* SnGeSe2, free-standing 2D crystal: rSCAN (remark: doubtful) CBM depth below vacuum 3.60 eV
* TaWSe2Te2 (space group P3m1), iodine atom occupying a tellurium lattice site (next to 3 W), dopant: I, 12.5%: DFT-LDA mean density of states in a window of roughly ±0.4 eV centred on EF 0.450 states/eV per atom
* BiSb3Se3Te3, neutral selenium monovacancy (next to 2 Bi and 4 Sb) in a sheet, 20-atom host supercell: r²SCAN+D4 (remark: doubtful) valence band maximum below the vacuum level 4.43 eV
* AgCuIn4(100) slab (space group I422), 10.3 Å slab: MACE-MPA-0 (machine-learned potential) γ_surf 0.49 J m⁻²
* Sc4InN5 (space group C2/m): DFT (PBEsol) lattice constant a 10.55 Å, cell length b 3.197 Å, c-axis lattice parameter 7.801 Å
* yttrium orthoaluminate (YAlO3) (space group Imma), zirconium atom occupying an yttrium lattice site, 1 in every 8 substituted: DFT-LDA (remark: doubtful) net spin magnetic moment per cell 0.099 Bohr magnetons, max. atomic spin moment ms 0.099 Bohr magnetons
* orthorhombic TiNiSi(100) slab, 6.1 Å slab: DFT (PBEsol) mean density of states in a window of roughly ±0.2 eV centred on EF 0.756 states/eV per atom
* WGeSi (space group I4mm), (100) surface, 6.6 Å film: WC workfunction 4.71 eV